Simulation summary

bare monoclinic HfO<sub>2</sub>(-111) substrate, ordered monolayer of the phosphonic acid C4H11O3P (R-PO(OH)2 → RPO3H* + H*, R = butyl, H* on a surface anion) / rev-vdW-DF2 (remark: this kind of calculation missed its lab check; at one density or more, a proton has passed between the heads, so the equation gives their average form; at one density or more, protons moved, so the layer isn't quite the equation's product) / grafting density σ with the lower energy per molecule (tested at 2.29 and 4.58) 2.29 molecules/nm²
the reaction C2H6* → C2H5* + H* on Ir(111) / harmonic transition-state theory on RPBE//rev-vdW-DF2 / log10 of the reverse reaction rate per site in s⁻¹ at unit coverages and 300 °C 7.5 / log10 of the probability of reaction per surface impingement from the gas at 300 °C -10.8
PdPb2 (space group I4/mcm), r2SCAN structure / r2SCAN + Boltzmann transport with a constant relaxation time (remark: this method missed its lab check on Hall coefficients for a constant mean free path; a component's sign depends on the scattering that is assumed) / ordinary Hall coefficient for B ∥ a and ω<sub>cτ</sub> ≪ 1 at 295 K (R<sub>H</sub> < 0 for electrons) 0.270 ×10⁻¹⁰ m³/C / ordinary weak-field Hall coefficient at 295 K with the field along the c axis (negative for electron-like carriers) -2.22 ×10⁻¹⁰ m³/C / direction-averaged initial slope dρ_H/dB of the ordinary Hall resistivity at 295 K (negative if electron-like) -0.559 ×10⁻¹⁰ m³/C
Mo3Si (space group Pm-3n), interstitial H, under 1 bar of H2, if no compound forms / RPBE on rescaled r2SCAN geometries (remark: not checked against measurements) / log₁₀ c<sub>eq</sub> (dissolved H atoms per host atom, T = 100 °C) -19.5 / log₁₀ c<sub>eq</sub> (dissolved H atoms per host atom, T = 400 °C) -12.2 / log₁₀ c<sub>eq</sub> (dissolved H atoms per host atom, T = 800 °C) -8.8
missing oxygen atom in the amorphous InGaZnO<sub>4</sub> network, 168-atom sample no. 1 / HSE06 (relaxed in HSE06) + transition-state theory with r2SCAN prefactors (remark: a learned potential made the glass; not checked against measurements; the highest saddle's energy is only estimated) / activation energy of the defect's diffusivity at charge +2, 100 to 400 °C 1.60 eV / log10 of the diffusion pre-exponential factor D<sub>0</sub> in cm²/s, charge state +2, 100 to 400 °C -1.3
α-cristobalite SiO2(101) with 4.9 F per nm², ligand transfer F* + SOCl2 → Cl* + SOFCl, which hands Cl to a top Si atom (originally bonded to 3 O and 1 F), 1.63 nm² cell / RPBE//r2SCAN+rVV10 (remark: not checked against measurements) / ΔE<sub>ads</sub> before reaction (negative if bound) 0.24 eV / ΔE<sub>rxn</sub> (separated reactants → separated products) 0.53 eV / reaction energy before product desorption, relative to the separated reactants 0.65 eV / E<sub>des</sub> of the gaseous product -0.12 eV
4H-SiC (space group P63mc), Cl on C's site next to a vacancy of C, on the quasi-cubic site of C and the quasi-cubic site of C, net spin 0 μB at charge +3 and 1 μB at charge +2, in a metastable form at charge +3 / HSE06 (remark: from an extrapolated curve; such barriers missed their lab check, and real ones can be far lower) / E<sub>b</sub>,n (classical, CC diagram, q = +3 before capture) 0.96 eV
clean (110) facet of W, H2O adsorbed on a full inhibitor layer of hexafluoroacetylacetone (enol) (bound by Hhfac → C5HO2F6* + ½ H2; 2.0 per nm²), 1.48 nm² cell, gas at 10 Pa / transition-state theory on rev-vdW-DF2//r2SCAN+rVV10 (remark: r2SCAN+rVV10 missed its lab check on layers' densities and losses) / log10 of the equilibrium fractional coverage by the intact molecule at 250 °C, ignoring reactions -2.9